First-principles data

Sc3SbS6 (C2/m) by r²SCAN → weighted surface energy γ̄ (Wulff shape) 0.35 J m⁻², Wulff area fraction of the main facet family 36 %, particle flatness (Wulff model) 1.79, degree of elongation of the equilibrium particle shape 1.04, Wulff shape sphericity Ψ 0.81, energy of formation for a particle 5 nanometres in size -1.605 eV per atom
CsZr16Se18 (Pmm2) by r²SCAN → net magnetization 0.00 Bohr magnetons per atom